Calculated properties

Within HSE06, the O interstitial at the a-SiO2/a-InGaZnO4 interface, structural model 2 (interface 2, 4.0 Å inside the a-InGaZnO4, the +2 charge state binding to 2 In and 1 Zn, the -2 state to 2 In and 1 Zn) (remark: one site in one model; the defect moves or rebonds away from this site; not converged with the cell's size; its depth differs with its charge; this method missed its lab check) is found to have an effective electron correlation energy, U_eff, of the defect in charge state 0 of 1.08 eV and an effective electron correlation energy, U_eff, of the defect in charge state -1 of -0.79 eV.

Within r2SCAN, phosphorus on the silicon site complexed with titanium on the hafnium site in zircon-type hafnium silicate (charge +1, C2v symmetry, atom: the defect's P, with 4 O as neighbours) is found to have a largest wavenumber from the one-atom partial Hessian (rest of the lattice frozen) of 797 cm⁻¹, an Einstein wavenumber along the intermediate principal axis (all other atoms fixed) of 717 cm⁻¹ and an Einstein wavenumber along the softest principal axis (all other atoms fixed) of 688 cm⁻¹.

In_Hf defect near the interface between amorphous HfO2 and the amorphous InGa3Zn2O8 beneath it (within a-HfO2, 0.6 Å beyond interface 2, first shell of 6 O) was studied in r2SCAN (remark: one site in one model; includes a wider rearrangement of the stack; involves a charge at which the stack's own anions bond to each other; not converged with the cell's size; the same calculation in HSE06 missed its lab check), where its thermodynamic transition level ε(+1/-1) relative to the valence band maximum of amorphous InGa3Zn2O8 equals 0.64 eV.

Within optB88-vdW//rev-vdW-DF2, the reaction Cu(P(CH3)3)(acac)(g) + [AlCl3]2(g) + 2 H2(g) → CuAl(s) + Al(acac)Cl2(g) + P(CH3)3(g) + 4 HCl(g) (acac: acetylacetonate) (remark: this method missed its lab check, putting depositions too far uphill) is found to have a ΔE_el for the reaction of 2.60 eV, a thermodynamic driving force as ΔG of reaction at 200 °C, each gas at 1 bar of 1.24 eV, a thermodynamic driving force as ΔG of reaction at 300 °C, each gas at 1 bar of 0.97 eV and a thermodynamic driving force as ΔG of reaction at 400 °C, each gas at 1 bar of 0.70 eV.

Within rev-vdW-DF2, the Hf(NH)I3* + H* → Hf(NH)I2* + HI* step on the (100) surface of HfN with mixed Hf/N termination (remark: this method missed its lab check; freeing the products takes more than this barrier; a reactant or product has no intact minimum) is found to have an activation energy relative to the separately adsorbed reactants of 2.93 eV.

Within DD-PBE0 on HSE06 geometries, Hf on Al's site next to interstitial H in θ-Al2O3 (C2/m) (charge -1, spin 1/2, on the Al site with 6 O at a mean 1.93 Å, about Cs symmetry, nucleus: O with 3 Al at 1.77 to 1.82 Å, 3.48 Å from the atom with the most spin) is found to have an a_iso(¹⁷O) of -67.9 MHz, an anisotropic part b of the ¹⁷O hyperfine interaction (A∥ = a_iso + 2b) of -8.00 MHz, a ¹⁷O NQCC of 3.65 MHz and a local spin population from Voronoi analysis of 0.054 electrons.

Within transition-state theory on rev-vdW-DF2//r²SCAN+rVV10, the ligand transfer F* + GaCl3 → Cl* + GaFCl2, which hands Cl to a top Si atom (originally bonded to 3 O and 1 F) on α-cristobalite SiO2(101) with 4.9 F atoms per nm² (lateral cell area of 1.63 nm²) (remark: r2SCAN+rVV10 missed its lab check on barriers; a higher saddle may lie on the way) is found to have a log10 of the rate in s⁻¹ at which a free site reacts over the barrier with the gas at 1 Torr, 150 °C of -9.8, a log10 of the rate in s⁻¹ at which a free site reacts over the barrier with the gas at 1 Torr, 250 °C of -7.8, a log10 of the rate in s⁻¹ at which a free site reacts over the barrier with the gas at 1 Torr, 350 °C of -6.3, a lg(k/s⁻¹) at 150 °C, reactant already adsorbed of -2.2, a lg(k/s⁻¹) at 250 °C, reactant already adsorbed of 0.5 and a lg(k/s⁻¹) at 350 °C, reactant already adsorbed of 2.4.

Within r2SCAN, zinc on the tin site in rutile tin dioxide (spin-polarized, total moment 3 μB at charge state +1 and 2 μB at charge state 0) (remark: the same atoms are lower as another defect; one charge would lose its carrier to a band; such energies were too low in their lab check) is found to have a vertical emission energy for radiative electron capture at charge state +1 of 1.63 eV and a Franck-Condon photoionization energy for hole release from charge +1 of 0.14 eV.